Calculated properties

r2SCAN meta-GGA gives ordered Si$_{0.5}$Ge$_{0.25}$Sn$_{0.25}$ in P3m1 ([11-20] axis strained uniaxially by +0.8%) a mean density of states in a window of roughly ±0.2 eV centred on E$_F$ of 0.025 states/eV per atom.
GGA-PBE predicts that Sc$_2$AuGaGe$_2$ in Pmm2 has a mean density of states in a window of roughly ±0.2 eV centred on E$_F$ of 0.453 states/eV per atom.
GGA-PBEsol gives α-WB in I41/amd (-4.5% uniaxial strain along [001], other dimensions held) a mean density of states in a window of roughly ±0.2 eV centred on E$_F$ of 0.290 states/eV per atom, a strain-induced change in total energy of 46.50 meV/atom and a uniaxial tensile stress (negative in compression) of -34.12 GPa.
BLYP predicts that TaAl$_3$ in I4/mmm (same cell size and shape as NiAl$_3$) has a mean density of states in a window of roughly ±0.2 eV centred on E$_F$ of 0.142 states/eV per atom.